Simulation summary

Within r²SCAN+rVV10, the etch step (*O)3SiF + HF(g) + NH3(g) → (*O)2SiF2 + *OH + NH3(g) (HF breaking the Si-O back bond, with NH3 as the proton's relay) on amorphous SiO₂ surface with 1.4 free OH/nm² (at the Si atom initially bonded to one F (1.58 Å) and three O (1.62, 1.64, 1.66 Å), 1.66 Å bond cleaved, 1.45 nm² surface cell) (remark: one patch of a glass that a learned potential made; one site of one small amorphous model; the saddle covers only a later part of the step; the surface is metastable, as it has a lower form; charges from the smooth valence density) is found to have a net Bader charge on the Si atom involved in the reaction at the transition state of 3.26 e, a net Bader charge on the O atom involved in the reaction at the transition state of -1.54 e, a net Bader charge on the F atom involved in the reaction at the transition state of -0.86 e and a net Bader charge on the N atom involved in the reaction at the transition state of -1.30 e.